Computed values

crystal, symmetry, method, result
TaMoAu, Cmmm, r2SCAN, average distance between Mo and its 12 nearest neighbours 2.910 Å
Hf6VMoSi4, No. 12, r2SCAN, average distance between Mo and its 12 nearest neighbours 2.902 Å; average distance between V and its 12 nearest neighbours 2.892 Å
Mo3WIr2Cu2, No. 21, r2SCAN, average distance between Mo and its 12 nearest neighbours 2.725 Å
Mo3W3Pt2, No. 5, r2SCAN, average distance between Mo and its 12 nearest neighbours 2.825 Å; average distance between W and its 12 nearest neighbours 2.826 Å